Q: What does Ziman's formula (on r2SCAN's electron-phonon coupling, with PBEsol's spin-orbit correction) give for ullmannite-type PdSbTe (spin-orbit: if heavy)?
A: The rise of the phonon-limited resistivity with temperature at 300 K in r2SCAN, with any correction for spin-orbit coupling is 0.348 % per K.